DFT results

1. InGaZnO4 in the amorphous state, O atom (of a hydroxyl; neighbours Zn at 2.08 Å (which has 4 O), Ga at 2.13 Å (5 O), In at 2.18 Å (5 O); H at 0.974 Å; 0.97 Å from the defect) at interstitial H (charge +1; as a hydroxyl; nearest metals Zn at 2.5 Å, Ga at 2.5 Å, In at 2.6 Å, In at 3.4 Å and In at 3.4 Å), smeared by 1 eV, energy axis anchored to the peak position measured for ZnO: r²SCAN with half a core hole (remark: not checked against measurements; a learned potential made the glass) O K-edge XANES peak height (absolute cross section, peak 1 of 3) 1.09 Mb, absolute height of the 2nd of 3 peaks in the oxygen K-edge absorption spectrum 1.24 Mb, O K-edge absorption cross section at the 3rd of 3 peaks 1.13 Mb